When MgGa2GeP4 in Pc is calculated with r2SCAN, the elastic shear modulus is 44 GPa and the Young modulus is 111 GPa.
We ran HSE06 on BaZn3(NH2)3ClF4 in P1 and found that its computed minimum direct band gap is 5.07 eV, its bandgap calculated with spin–orbit coupling (SOC) is 5.01 eV, its mass density is 3.39 g/cm³ and its ΔE vs. competing phases is 48 meV/atom.
When Th3Ni3Sb4 in I-43d is calculated with r2SCAN, the volume per atom is 22.2 Å³ per atom.
We ran r2SCAN on a (101)-oriented CsGdRu4Si4 surface in P4/mmm and found that its workfunction is 4.10 eV.
When a (110)-oriented zinc titanium nitride surface in Pna21 is calculated with r2SCAN, the surface formation energy is 1.67 J/m².
We ran r2SCAN on a (21-31)-oriented WPd3 surface in P63/mmc and found that its surface formation energy is 1.96 J/m².
When K4PbF6 in R-3c is calculated with DD-r2SCANH with spin-orbit coupling, the computed E_g is 8.20 eV.
We ran r2SCAN+rVV10 on PbTiGe4O12 in P-31m and found that its elastic shear modulus is 120 GPa and its Young modulus is 304 GPa.
We ran r2SCAN on TiVMoN3 in P-6 and found that its elastic shear modulus is 178 GPa and its Young modulus is 442 GPa.
When a (110)-oriented Cu2ZnGeTe2S2 surface in P1 is calculated with r2SCAN+rVV10 (remark: may be polar), the surface formation energy is 0.59 J/m².
When a (010)-oriented MgRhSn2 surface in Cmcm is calculated with r2SCAN, the surface formation energy is 0.74 J/m².
When Ca24PdSn3O32 in Pm-3m is calculated with r2SCAN, the clamped-ion permittivity ε_∞ computed with the r2SCAN functional is 3.46.